Q: What does B2GP-PLYP-D3(BJ)//ωB97X-D3(BJ) give for the gas-phase ion-pair formation e⁻ + SiH2Et → SiH2⁻ + C2H5⁺ + e⁻ (remark: not checked against measurements)?
A: The 0 K thermochemical limit for the reaction is 9.68 eV.

Q: What does PBE0-D3(BJ)//ωB97X-D3(BJ) give for the NCO⁺ + ScCl2 + 2e⁻ fragmentation channel of gas-phase ScCl2(NCO) under electron impact (remark: not checked against measurements)?
A: The 0 K thermochemical limit for the reaction is 16.98 eV.

Task: estimate the ωB97M-V//ωB97X-D3(BJ) result for the gas-phase dissociative electron attachment e⁻ + MgCl(NCO) → MgCl + NCO⁻ (remark: not checked against measurements).
Answer: 0 K thermochemical limit for the reaction 1.27 eV

Q: What does r2SCAN-D4//ωB97X-D3(BJ) give for the gas-phase dissociative electron attachment e⁻ + GeMe3(OSiH3) → GeMe3 + SiH3O⁻ (remark: not checked against measurements)?
A: The 0 K thermochemical limit for the reaction is 1.50 eV.

Task: estimate the ωB97M-V//ωB97X-D3(BJ) result for dissociative electron attachment to gas-phase B2Cl4 yielding BCl2BCl⁻ + Cl (parent molecule: diboron tetrachloride) (remark: not checked against measurements; a ground state's spin is unsure).
Answer: 0 K thermochemical limit for the reaction 3.25 eV

Task: estimate the B2GP-PLYP-D3(BJ)//ωB97X-D3(BJ) result for the gas-phase ion-pair formation e⁻ + Ir(allyl)(CO) → Ir(allyl)⁻ + CO⁺ + e⁻ (remark: not checked against measurements).
Answer: 0 K thermochemical limit for the reaction 16.00 eV

Task: estimate the ωB97M-V//ωB97X-D3(BJ) result for the gas-phase dissociative electron attachment e⁻ + Si(NEt2)(OMe)2 → Si(NEt2)(OMe) + OCH3⁻ (remark: not checked against measurements).
Answer: 0 K thermochemical limit for the reaction 1.12 eV

Q: What does ωB97M-V//ωB97X-D3(BJ) give for the gas-phase electron-impact dissociative ionization CaS + e⁻ → Ca⁺ + S + 2e⁻ (remark: not checked against measurements)?
A: The 0 K thermochemical limit for the reaction is 9.42 eV.